Calculated properties

PBEsol predicts that the band of the rock of CH3 bonded to C (mixed with the rock of CH3 bonded to N; C-C stretch of CH3 bonded to C; the highest in wavenumber of 3 such; 3 modes per cell) at the reacting site before the step O-H* + O-Hf(NEtMe)3* → (O)2Hf(NEtMe)2* + HNEtMe (earlier: Hf(NEtMe)4 binds at O-H and loses NEtMe as HNEtMe) on amorphous SiO2 surface with 4.1 OH groups per nm² (1.5 nm² supercell) (remark: not checked against measurements; one small patch, and a learned potential made the glass) has an integrated IR absorption intensity per cell, polarised along the surface normal of 6.3 km/mol.